compound; symmetry; case; method; remark; result
polar dissociation of an isolated C2F5CH2OH molecule to CF3CF2CHOH⁺ and H⁻ by electron impact; -; parent molecule: 2,2,3,3,3-pentafluoro-1-propanol; ωB97M-V//ωB97X-D3(BJ); not checked against measurements; thermochemical threshold energy at 0 K 11.35 eV
tetragonal (P42/nmc) ZrO2 doped with 12.5 at.% Sn (cation basis); -; fully relaxed, single Zr28Sn4O64 SQS; LDA; the same calculation in r2SCAN+rVV10 missed its lab check; energy relative to the polar Pca21 phase 11.9 meV per formula unit
the reaction SiCl3* → SiCl2* + Cl* on Ni/Si-terminated NiSi(111); -; -; RPBE//rev-vdW-DF2; -; activation barrier from the adsorbed reactant 0.31 eV
splitting of the germanium model compound GeH(GeH3)2-GeH3 at the Ge-Ge bond by the OH⁻ anion in water; -; 3 additional explicit water molecules, 1 M etchant, direct pathway without adduct formation; ωB97M-V/C-PCM//B3LYP-D4; this method missed its lab check; "Gibbs energy of the reactant complex relative to the separated reactants (25 °C) 44.9 kJ/mol; Gibbs energy of the intermediate relative to the separated reactants (with the bond broken and a new group on the center, 25 °C) 84.1 kJ/mol; Gibbs energy of the second transition state relative to the separated reactants (H transfer, 25 °C) 106.5 kJ/mol; Gibbs energy of the product complex relative to the separated reactants (25 °C) 44.5 kJ/mol"
the reaction SiFI3* → SiFI2* + I* on Si-terminated NbSi2(10-12); -; -; r2SCAN+rVV10//rev-vdW-DF2; not checked against measurements; reaction energy (each species adsorbed separately) -1.65 eV
O2* dissociation to 2 O* on Cp/Ru(0001) at 1.9 Cp/nm²; -; A = 1.59 nm²; RPBE//rev-vdW-DF2; the saddle is mainly another motion than the bond's breaking; reverse activation barrier from the separately adsorbed products 3.47 eV
a-InGaZnO4 (cooling rate 270 K/ps); -; "O atom (bonded to 1 In, 2 Ga and 1 Zn; 3.71 Å from the defect) at interstitial H (charge -1; as H on metal; nearest metals Ga at 1.7 Å, In at 2.0 Å, In at 2.7 Å, Ga at 3.1 Å and Ga at 3.1 Å)"; r2SCAN; "not checked against measurements; a learned potential made the glass; usually not the lowest form at this charge; without the cell's charged background, about 0.2 eV higher per unit of positive charge; with the core hole its sign may differ"; "initial-state O 1s binding-energy shift (relative to its element's mean in the defect-free film) 0.34 eV; initial-state O 1s binding-energy shift (relative to the same atom without the defect) -0.36 eV"
hydrogenated amorphous silicon carbonitride (SiCN:H) with 21% H (modelled as Si46N32C26H28); -; one Ar atom, at one cell's lowest site, centred 2.52 Å from the nearest atom of the undisturbed glass, closest contact Ar to H 2.58 Å, at rest; r2SCAN+rVV10; the glass is a bond-switching model; "harmonic wavenumber of the guest with the glass held still (highest mode) 110 cm-1; harmonic wavenumber of the guest with the glass held still (2nd highest mode) 80 cm-1; harmonic wavenumber of the guest with the glass held still (3rd highest mode) 50 cm-1"
tetragonal BaNi2As2; I4/mmm, #139; crystal structure from r2SCAN; r2SCAN + Boltzmann transport with a constant mean free path; "this method missed its lab check; the bands' parts of the mean Hall coefficient nearly cancel, so unequal scattering could change even its sign; so anisotropic that a polycrystal's value can lie far from the mean"; "apparent carrier density from the size of the mean Hall coefficient at 295 K 14.6 ×10²² cm⁻³; Hall mobility at 295 K per nm of mean free path 0.366 cm²/(V s)"
intermediate IM2 in the Si-Ge bond-breaking reaction of HF2⁻(aq) with the SiGe model cluster SiH2(GeH3)-GeH3; -; "3 further explicit waters, etchant at 1 mol/L, associative path; at this point: with the bond broken and a new group on the center"; ωB97M-V/SMD//B3LYP-D4; -; "Si-Ge Wiberg bond order (bond to the leaving group) 0.05; intrinsic atomic orbital charge on the central Si 0.90 e; intrinsic atomic orbital charge on the leaving Ge -0.35 e; Si-F Wiberg bond order (new bond) 0.56"
gas-phase dissociative ionization e⁻ + iPrCpH → iPrCp⁺ (rearranged) + H + 2 e⁻; -; parent molecule: 1-isopropylcyclopentadiene; B2GP-PLYP-D3(BJ)//ωB97X-D3(BJ); this method's mean absolute error is over its lab check's limit; thermochemical threshold energy at 0 K 10.37 eV
amorphous indium gallium zinc oxide with an atomic ratio of In:Ga:Zn = 1:1:2; -; In atom (bonded to 6 O at 2.04 to 2.38 Å), quenched sample no. 1, free of defects; LAK on r2SCAN geometries; "such values missed their lab check, which had only other elements; a learned potential made the glass; the sign means little, as η is near 1"; quadrupole coupling C_Q of ¹¹⁵In -227 MHz
otherwise H-covered Ge(110); -; gain peak (mostly the As-H stretch of AsH2 bonded to Ge) in the infrared difference spectrum (after less before, reacting groups only, field normal to the surface, 20 cm-1 line width) of the step AsH3(g) → AsH2* + H* (at two bonded surface atoms (bare Ge and bare Ge)), 1.4 nm² cell; r2SCAN+rVV10; "not checked against measurements; this method's intensities are noisy on Si and Ge, and weak ones by twofold or more; the product may have lower forms"; infrared intensity gained (per cell, as that of one line of the same height) 2.2 km/mol
gallium-doped tetragonal ZrO2 (space group P42/nmc) with Ga on 12.5% of its cation sites and compensating vacancies on 3.12% of its O sites; -; film constrained in plane to the (111) net of the polar phase, biaxially strained by -2%, own lowest-energy orientation, alloy modeled by one Zr28Ga4O62 SQS; r2SCAN; "not checked against measurements; the tetragonal cell is distorted, and is tetragonal only on average"; computed band gap (counting any defect levels) 4.25 eV
Si(110), with one H on each top Si atom; -; etch step H2O2(g) → H2O (near the surface, with no covalent bond to it) + O (on the site's own Si and its neighbour Si), with the surface's Si-Si parted (the first reaction of H2O2 near the Si-Si back bond of (*Si)(*SiH)2Si(OH)), 1.25 nm² cell; rev-vdW-DF2//r2SCAN+rVV10; "r2SCAN+rVV10 missed its lab check on barriers; another bond may react more easily"; "activation barrier (from the adsorbed state) 0.56 eV; transition-state energy (relative to the separated reactants) 0.18 eV; reverse barrier 5.11 eV"
monoclinic HfO2; -; point defect P_i, at the energy minimum of the migration path; DD-r2SCAN; not checked against measurements; "relaxation volume (charge -1, Fermi level at the valence band top) 8.7 Å³; relaxation volume (charge -1, Fermi level at the conduction band bottom) 7.5 Å³"